Computed values

Formula	Space group	Case	Method	Result	measured
2H-molybdenum diselenide	-	-	hybrid DFT (HSE06)	calculated band gap 1.5 eV	band gap = 1.1 eV (2H, bulk, indirect)
MoSi2-type OsAl2	-	-	DFT (r2SCAN)	tensile strain at the peak stress 20 %; ideal tensile strength along c 21.7 GPa	-
Cd3In2Se6	R3, No. 146	-	DFT (r2SCAN)	shear modulus 14 GPa; Young's modulus 37 GPa	-
AlSi2P	I-42d, No. 122	-	DFT (r2SCAN)	formation energy 0.0 eV/atom	-
Ba8Mn8O23	Amm2, No. 38	-	r²SCAN+U	shear modulus 46 GPa; Young's modulus 119 GPa	-
Fe3Co4Ga	P4/mmm, No. 123	-	DFT (r2SCAN)	volume 11 Å³/atom	-
CsCl-type ScMg	-	-	DFT (r2SCAN)	density 2.47 g/cm³; energy above competing phases -4 meV/atom; cohesive energy 2.91 eV/atom; states at Fermi level 1.15 per eV per atom	-
(001) stannite Cu2CdSiTe4 surface	-	-	DFT (r2SCAN)	ionization energy 4.8 eV	-
K2Zr2O5	Pnna, No. 52	-	r²SCAN+U	bulk modulus 89 GPa	-
Ag2HgGeSe4	I-42m, No. 121	-	hybrid DFT (HSE06)	bulk modulus in HSE06 49.7 GPa; shear modulus in HSE06 16 GPa; Young's modulus in HSE06 44 GPa	-
ordered BeTe0.5Se0.5	P-4m2, No. 115	-	the RPA on formation and cohesion (on r²SCAN's orbitals)	cohesive energy by the RPA 3.50 eV per atom; formation energy by the RPA -0.76 eV per atom	-
K2NaGaAs2	Ibam	-	G₀W₀@HSE06 with spin-orbit coupling	inversion energy by G0W0 (negative if inverted) 1.99 eV; margin of the class by G0W0 1.99 eV	-
Li2MgGeO4 (lithium magnesium germanate)	Pmn21, No. 31	(010) facet	DFT (r2SCAN)	surface energy 0.6 J/m2	-
Ba2CaB6O12	R-3	-	diffusion Monte Carlo on cohesion (with LDA's fixed nodes)	cohesive energy by diffusion Monte Carlo 6.52 eV per atom	-
CaSnTe2	R-3m, No. 166	-	r²SCAN+rVV10	shear modulus 26 GPa; Young's modulus 65 GPa	-
magnesiocoulsonite (MgV2O4)	-	-	DFT (r2SCAN)	formation energy -2.8 eV/atom	-
TiRhAs	Pnma, No. 62	-	DFT (r2SCAN)	shear modulus 82 GPa; Young's modulus 216 GPa	-
Ag2Nb3TeS6	Amm2	-	DFT (r2SCAN)	volume 20 Å³/atom	-
Zr2AlN	P63/mmc	-	DFT (r2SCAN)	density 5.65 g/cm³; energy above competing phases 57 meV/atom; cohesive energy 6.14 eV/atom; states at Fermi level 0.37 per eV per atom	-
(100) MnCoAl2 surface	I4/mmm, No. 139	-	DFT (r2SCAN)	work function 4.8 eV	-
Zn4MnS5	P3m1	-	DFT (r2SCAN)	calculated band gap 2.2 eV	-
Ca3N2 (calcium nitride)	Ia-3, No. 206	-	DFT (r2SCAN)	shear modulus 36 GPa; Young's modulus 93 GPa	-
KB6 (potassium hexaboride)	Pm-3m, No. 221	-	DFT (r2SCAN)	bulk modulus 139 GPa	-
Ca2SF2	P-3m1	-	AFQMC on cohesion (with the RPA's size correction)	cohesive energy by AFQMC 5.14 eV per atom; share of the cohesive energy that comes from correlation 24 %	-
Fe3Ir5	Cmmm	-	DFT (r2SCAN)	formation energy -0.1 eV/atom	-
(010) Na3AlAs2 surface	Ibam, No. 72	-	DFT (r2SCAN)	ionization energy 2.9 eV	-
CaPb7	Fm-3m	-	DFT (r2SCAN)	formation energy -0.2 eV/atom	-
stannite-type copper zinc germanium selenide	-	-	DFT (r2SCAN)	formation energy -0.4 eV/atom	-
TlHgSbTe3	Cmc21, No. 36	-	G₀W₀@r²SCAN, before the exciton	calculated band gap by G0W0, before the exciton 0.67 eV	-
(10-13) Ti2Mn4Al3 surface	P-3m1, No. 164	-	DFT (r2SCAN)	surface energy 1.7 J/m2	-
KC6O3NH4	P21/c, No. 14	-	HSE06+D3	calculated least direct gap 4.26 eV; density 1.90 g/cm³; energy above competing phases 175 meV/atom	-
Cs2Sr3I8	C2/m, No. 12	-	hybrid DFT (HSE06)	calculated least direct gap 5.07 eV	-